the reaction MoOF4* + Si* → MoOF3* + SiF* on Mo(110) precovered with 10.7 Si per nm², 1.12 nm² cell by rev-vdW-DF2 (remark: a lower path, on which other bonds change too, may exist; the barrier may be too low, as DFT didn't follow the whole path; DFT didn't follow the whole path) → length of the breaking Mo-F bond in the transition state 1.94 angstrom, forming F-Si bond distance at the TS 2.39 angstrom, magnitude of the imaginary frequency at the transition state in the rigid-slab approximation 57 cm^-1, net atomic Bader charges summed over the adsorbate in the transition state -0.41 e, ΔZPE‡ (forward) 0.01 eV